We ran rev-vdW-DF2 on an ordered monolayer of the phosphonic acid C8H19O3P (R-PO(OH)2 → RPO3H* + ½ H2, R = octyl) on clean Cu(100) single-crystal surface (remark: not checked against measurements; a small difference, which magnifies errors) and found that its reaction energy per added molecule (on going from 3.94 to 4.51 per nm², negative if favourable) is -3.4 eV.
We ran BEEF-vdW on rev-vdW-DF2 geometries on an ordered monolayer of the phosphonic acid C8H19O3P (R-PO(OH)2 → RPO3* + H2, R = octyl) on clean Mo(110) single-crystal surface (remark: not checked against measurements; a small difference, which magnifies errors) and found that its reaction energy per added molecule (on going from 3.58 to 4.09 per nm², negative if favourable) is -2.8 eV and its reaction energy per added molecule (on going from 4.09 to 4.77 per nm², negative if favourable) is -2.0 eV.
We ran optB88-vdW on rev-vdW-DF2 geometries on an ordered monolayer of the carboxylic acid C12H24O3 (R-COOH → RCOO* + ½ H2, R = 11-hydroxyundecyl) on clean W(110) single-crystal surface (remark: not checked against measurements; a small difference, which magnifies errors) and found that its reaction energy per added molecule (on going from 4.04 to 4.72 per nm², negative if favourable) is -4.1 eV.
When an inhibitor layer of octylphosphonic acid (bound by OctPO3H2 + OH* → PC8H18O3* + H2O) on methylated a-SiO2 slab modeling SiOCH, bearing 2.8 Si-CH3 groups and 1.4 OH groups per nm² (in-plane cell area 1.45 nm²) is calculated with optB88-vdW//r²SCAN+rVV10 (remark: r2SCAN+rVV10 missed its lab check on layers' densities and losses; another form might fill its gaps; one patch of a glass that a learned potential made; the slab may have a lower form), the reaction energy per added molecule (from 0 to 0.7 per nm²) is -0.91 eV and the reaction energy per added molecule (from 0.7 to 1.4 per nm²) is -0.06 eV.